rhombohedral V$_{3}$Fe$_{4}$ in #148 by DFT-r2SCAN → bulk modulus 128 GPa
trigonal BaRhV$_{2}$O$_{8}$ in #147 by DFT-r2SCAN → Neel temperature 19 K, mean field temperature 27 K, Curie Weiss temperature 21 K, magnon bandwidth 20 meV, fastest magnon speed 2.5 km/s, slowest magnon speed 1.7 km/s
monoclinic CsMgSbS$_{3}$ in #11 by r2SCAN+rVV10 → quadrupole coupling size (Sb) 286 MHz, highest NQR line (Sb) 85.7 MHz, field gradient Vzz (Mg) 0.69 ×10²¹ V/m², field gradient's asymmetry (Mg) 0.68, quadrupole coupling size (Mg) 3.34 MHz, highest NQR line (Mg) 0.933 MHz
LaMnSbO6 in P312 by r2SCAN+U → sizes of spin moments (with spin-orbit coupling, Mn) 2.63 μB
tetragonal SrScRh$_{2}$ in #123 by DFT-r2SCAN → width of hyperbolic range 0.00 eV, mean interband ε2 from 800 to 2500 nm 28
monoclinic CaMnCoAs$_{2}$ in #8 by DFT-HSE06 → calculated band gap 0.00 eV
monoclinic Tl$_{4}$PoO in #11 by r2SCAN+rVV10 → volume 30.8 Å³ per atom
monoclinic CrCmO$_{4}$Cl in #12 by DFT-r2SCAN → electrons per atom (filled shells, Cr 3d) 3.9, band centre from the valence band top (filled shells, Cr 3d) -4.73 eV, electrons per atom (filled shells, Cm 6d) 1.1, band centre from the valence band top (filled shells, Cm 6d) -3.29 eV, electrons per atom (filled shells, Cm 5f) 7.1, band centre from the valence band top (filled shells, Cm 5f) -1.12 eV
triclinic RbBi$_{2}$Br$_{7}$ in #2 by r2SCAN shifted to the HSE06 gap + SOC → onset of direct absorption at 1 per μm 2.94 eV, calculated onset above band gap 0.03 eV, onset of direct absorption at 10 per μm 2.95 eV, direct absorption at 589 nm 0.00 per μm, efficiency of an ideal solar cell 0.5 μm thick by direct absorption 5.3 %
tetragonal Ba$_{2}$YPd$_{3}$Sb$_{4}$ in #115 by r2SCAN+rVV10 → resistivity times mean free path along worst axis 116 ×10⁻¹⁶ Ω m²
Ca2Fe2O7 in Fd-3m by r2SCAN+U → states at the Fermi level per eV per atom of its element (Ca 3d) 0.024, states at the Fermi level per eV per atom of its element (Fe 3d) 0.10, states at the Fermi level per eV per atom of its element (O 2p) 0.16
rhombohedral Sb$_{2}$TeS$_{2}$ in #160 by r2SCAN+rVV10 → electron mass (in the ab plane) 0.40 m_e, electron mass (along c) 0.99 m_e